Simulation summary

py-sc-fermi, on r²SCAN's energies with HSE06's band edges predicts that huttonite (thorium silicate) (remark: or less) has a log10 of the free electron concentration in cm⁻³ at 300 K of 0.00.
r²SCAN+rVV10 predicts that LaSiTe3 in R-3 has a magnetic moment of 0.00 μB per atom.
r2SCAN predicts that Cu₃Ga₂Se₆O₁₈ in P2₁/c has a shear elastic modulus of 32 GPa and a tensile modulus of 81 GPa.
r²SCAN, without spin-orbit coupling, over all directions gives BaTa2O6 in Pbam a me* of 1.71 mₑ.
r²SCAN+rVV10 gives ordered GeSe₀.₂S₀.₈ in P2₁/c a density ρ of 4.38 g/cm^3, an energy above the convex hull of competing phases of 25 meV atom⁻¹ and a cohesive energy Ec of 3.79 eV per atom.
the Wannier-Mott model (on r²SCAN's masses and permittivity) gives GaMg₂AgTe₄ in I-42m (remark: by the Wannier-Mott model) a computed binding energy of the exciton associated with the optical gap of 0.04 eV.
r²SCAN+U predicts that MgCu₁₆Ca₁₅O₃₂ in I4/mmm has a highest magnetic moment on any atom of 0.55 μ_B and a μ_0M_s of 0.00 T.
r2SCAN gives Ni₄Co₃ in I4/mmm a density ρ of 9.24 g/cm^3, an energy above the convex hull of competing phases of 19 meV atom⁻¹, a cohesive energy Ec of 4.66 eV per atom and a density of states at the Fermi level of 0.88 per eV per atom.
r²SCAN+rVV10 predicts that the (114) surface of Ga₂Co₃Ge₂ in Immm has a specific surface energy of 1.50 J/m^2.
r2SCAN gives the (10-12) surface of TiSrSi₃O₉ in P-6c2 (remark: may be polar) a specific surface energy of 1.35 J/m^2.
r²SCAN+rVV10 gives Bi3SbTe6 in R-3m a magnetic moment of 0.00 μB per atom.
HSE06 predicts that ReBa₂NaO₆ in Fm-3m has a computed Eg of 3.30 eV.
r2SCAN gives ZnAu₅La in I-4m2 a formation energy of -0.54 eV per atom.
r2SCAN gives Cr3Si-type SnMo₃ a formation energy of 0.06 eV per atom.
HSE06 predicts that Zn₆Sr₅As₈ in C2/m has a computed Eg of 0.57 eV.
r2SCAN gives InPd₅Mn₂ in Pbam a computed Eg of 0.00 eV.
RPBE predicts that the (001) surface of Zn₃Ca₅ in I4/mcm (slab: large) has a RPBE-calculated adsorption energy E_ads for OH of -2.00 eV.
r2SCAN predicts that MoTiSi in Pnma (elements: metals) has a lowest energy change on exchanging the positions of two dissimilar atoms of 0.58 eV.
HSEsol gives Cu₁₅AgCs₁₆Se₁₆ in C2/m a volume of 32.6 Å^3/atom.
r2SCAN predicts that VTaI₆ in R3 has a formation energy of -0.64 eV per atom.
HSEsol gives MgTe in Fm-3m a magnetic moment of 0.00 μB per atom.
HSE06 predicts that perovskite calcium stannate has a minimum direct CB1–CB2 splitting near the CBM (HSE06, up to 5 eV) of 2.61 eV.
r²SCAN+rVV10 predicts that the (203) surface of Cu2HgSnTe2S2 in P1 (remark: may be polar) has a specific surface energy of 0.50 J/m^2.
r2SCAN predicts that the (2-10) surface of CuHf15O32 in P1 (remark: may be polar) has a specific surface energy of 1.45 J/m^2.